When Heusler MnRu2Si (Fm-3m) (-1.5% biaxial strain in the (001) plane) is calculated with r²SCAN, the magnetization M is 0.77 Bohr magnetons per atom.
When ScLaBiRuO6 (R3, No. 146) is calculated with BLYP, the magnetization M is 0.10 Bohr magnetons per atom.
Experiment gives Fe (fcc, Fm-3m) a saturation moment per atom of 2.5 μB (film, metastable fcc, epitaxial, high-spin, lattice constant 3.65 A). We ran r²SCAN on fcc Fe (Fm-3m) (remark: not the ground state) and found that its magnetization M is 2.83 Bohr magnetons per atom.
We ran PBE on TaCrC2 (P3m1, No. 156) (using the TaCrN2 cell parameters) and found that its magnetization M is 0.39 Bohr magnetons per atom.
We ran LDA on Bi2FeAlO6 (Pmm2, No. 25) ((001) biaxial strain, ε = +2%) (remark: not the ground state) and found that its magnetization M is 0.50 Bohr magnetons per atom.
We ran PBEsol on perovskite potassium trifluoronickelate and found that its magnetization M is 0.00 Bohr magnetons per atom.
When NaCoZrF7 (Cmcm, No. 63) is calculated with r²SCAN, the magnetization M is 0.30 Bohr magnetons per atom.
We ran PBE on Y2MnIrPb2 (P-4m2) and found that its magnetization M is 0.65 Bohr magnetons per atom.
When Sr5Cr5O14 (P-3m1) is calculated with PBE+U, the magnetization M is 0.00 Bohr magnetons per atom.
When EuPd2Ge2 (P4/nmm) (+1.5% biaxial strain in the (110) plane) is calculated with revPBE, the magnetization M is 1.42 Bohr magnetons per atom.
When Na2Mn2Ge2O7 (P-31m) is calculated with r²SCAN, the magnetization M is 0.00 Bohr magnetons per atom.
When VPtS2Se2 (P-3m1) (+0.8% biaxial strain in the (0001) plane) is calculated with PBE+D3(BJ), the magnetization M is 0.20 Bohr magnetons per atom.
We ran HSE03 on MgCrO2 (R-3m, No. 166) (remark: not the ground state) and found that its magnetization M is 0.50 Bohr magnetons per atom.
When Co5Mo3 (R32, No. 155) (using the W5Mo3 cell parameters) is calculated with LDA, the magnetization M is 0.29 Bohr magnetons per atom.
When LiCoF4 (P21/c, No. 14) is calculated with PBEsol (remark: not the ground state), the magnetization M is 0.67 Bohr magnetons per atom.
We ran PBEsol on Fe3B (triiron boride) (Cmcm, No. 63) (using the Re3B cell parameters) and found that its magnetization M is 1.78 Bohr magnetons per atom.
When FeOCl (iron(III) oxychloride) (P2/c, No. 13) is calculated with PBEsol, the magnetization M is 0.00 Bohr magnetons per atom.
We ran PBE on PdPt4Ni3 (P4mm, No. 99) and found that its magnetization M is 0.44 Bohr magnetons per atom.
We ran vdW-DF2 on Mn2NiCd (P4/mmm, No. 123) (using the Mn2NiAg cell parameters) and found that its magnetization M is 1.97 Bohr magnetons per atom.
We ran r²SCAN on RbKNi2F6 (P4/mmm, No. 123) and found that its magnetization M is 0.00 Bohr magnetons per atom.
When Y2FeO4 (I4/mmm, No. 139) (at p = 4 GPa) is calculated with PBEsol, the magnetization M is 0.39 Bohr magnetons per atom.
We ran PBE+U on GdPtTl (Pnma) and found that its magnetization M is 2.42 Bohr magnetons per atom.
When a nanosheet of VSe2 (vanadium(IV) selenide) is calculated with PW91 (remark: doubtful), the magnetization M is 0.22 Bohr magnetons per atom.
When MoFeGa2Ge2 (P-4m2) (+1.6% uniaxial strain along [100], other dimensions held) is calculated with LDA, the magnetization M is 0.33 Bohr magnetons per atom.